Calculated properties

FrRhF6 (R-3) by PBEsol → bulk modulus 9 GPa
CoAuIn3 intermetallic (#156) by PET-OMat-S (machine-learned potential) → bulk modulus 83 GPa
ordered Ba0.5Sr0.25Ca0.25S (#65) by HSE06 → bulk modulus 48 GPa
ordered MnAlSi0.25Ge0.75 (#107) by PET-OMat-S (machine-learned potential) → bulk modulus 122 GPa
AlGa5As4Sb2 (#25) by MACE-MPA-0 (machine-learned potential) → bulk modulus 55 GPa
Ni2AuAgSn4 (C2/m) by PBEsol → bulk modulus 106 GPa
Hf3TaSiC (Aem2) by PBEsol → bulk modulus 182 GPa
Ti3Co2Cu3 intermetallic (#189) by SevenNet-l3i5 (machine-learned potential) (remark: doubtful: it relaxed to a cell whose proportions differ from the given one's by over 8%) → bulk modulus 146 GPa
GdPd2Ge2 (gadolinium palladium germanide) (#69) by r²SCAN → bulk modulus 121 GPa
Hf2ZrSe3S3 (#8) by rev-vdW-DF2 → bulk modulus 35 GPa
Y2Cu3Al2 (C2/m) by PET-MAD-S 1.6 (machine-learned potential) → bulk modulus 78 GPa
MnFeCo4Ni8 intermetallic (#8) by PET-OMat-S (machine-learned potential) → bulk modulus 159 GPa
ordered Mg0.5Hg0.5PbP2 (#82) by r²SCAN → bulk modulus 56 GPa
CrNi4 intermetallic (#87) by MEAM (force field) → bulk modulus 187 GPa
TiNbMnRu (F-43m) by PBEsol → bulk modulus 235 GPa
K3Rb2AuO2Te (P-4m2) by MACE-MPA-0 (machine-learned potential) → bulk modulus 24 GPa
BeZn2Hg2Te5 (beryllium zinc mercury telluride) (#6) by PET-OMAD-S (machine-learned potential) → bulk modulus 46 GPa
La4PtNiPd2 intermetallic (#25) by PBEsol → bulk modulus 77 GPa
Zn2CdSSe2 (#8) by PBEsol → bulk modulus 64 GPa
TiCr2MnO8 (titanium chromium manganese oxide) (#8) by PET-OMat-S (machine-learned potential) → bulk modulus 149 GPa
WMo2AlN4 (tungsten molybdenum aluminum nitride) (#156) by MACE-MPA-0 (machine-learned potential) → bulk modulus 216 GPa
ordered Ga0.5Al1.5NP (#8) by PBEsol → bulk modulus 118 GPa
Hf4Se (hafnium selenide) (#122) by MACE-MPA-0 (machine-learned potential) → bulk modulus 132 GPa
YAgSn2S4 (yttrium silver tin sulfide) (#10) by BEEF-vdW → bulk modulus 57 GPa